First-principles data

r2SCAN+rVV10 run on tungsten chromium silicide (W2Cr3Si) (Amm2) finished: ΔEf = 0.09 eV/atom
LDA run on Ba5CaSi2O2 (Imm2) (remark: doubtful: it includes the strain energy of another functional's geometry) finished: ΔEf = -1.37 eV/atom
TM run on intermetallic TiNbAl6 (C2/m) (remark: doubtful: it includes the strain energy of another functional's geometry) finished: ΔEf = -0.43 eV/atom
r2SCAN+rVV10 run on Pt2RhAl (P4/mmm) finished: ΔEf = -0.65 eV/atom
PET-MAD-S 1.6 (machine-learned potential) run on cesium rubidium lithium selenide (CsRbLi2Se2) (P4mm) finished: ΔEf = -1.39 eV/atom
TM run on YGe3 (Pm-3m) finished: ΔEf = -0.52 eV/atom
r2SCAN run on ordered TcAs1.5P2.5 (P1) finished: ΔEf = -0.32 eV/atom
MACE-MPA-0 (machine-learned potential) run on ordered TiZn0.75Hg0.25 (I4/mmm) finished: ΔEf = -0.14 eV/atom
PET-MAD-S 1.6 (machine-learned potential) run on thallium tin lead sulfide (Tl2SnPbS3) (Cm) finished: ΔEf = -0.54 eV/atom
PBEsol run on ordered Sn0.875Ge0.125 (Cm) finished: ΔEf = 0.04 eV/atom
r2SCAN run on Sb2GaP3 (R3) finished: ΔEf = 0.17 eV/atom
r2SCAN run on MgScMoO4 (Imma) finished: ΔEf = -2.74 eV/atom